Simulation summary

Q: What does TASK on r2SCAN+rVV10 geometries give for 2H-WSe2:F (P63/mmc, [F] = 6.7×10²⁰ cm⁻³, 2.08% of Se sites) (bulk layered crystal, periodic array of neutral dopants, at the undoped r2SCAN+rVV10 lattice, site symmetry m, no spin-orbit coupling) (remark: not checked against measurements; another form is close in energy, and other methods may prefer it)?
A: The fluorine character of the conduction band edge is 0.7 % and the E_c(minority spin) − E_c(majority spin) is -0.002 eV.